When a Zn atom (bonded to 5 O at 1.91 to 2.41 Å) in amorphous InGaZnO4 with a low mass density of 5.53 g cm⁻³ (non-defective cell, melt-quench realization 1) is calculated with LAK on r²SCAN geometries (remark: such values missed their lab check; a learned potential made the glass), the ⁶⁷Zn NMR quadrupolar coupling parameter C_Q is -19.2 MHz.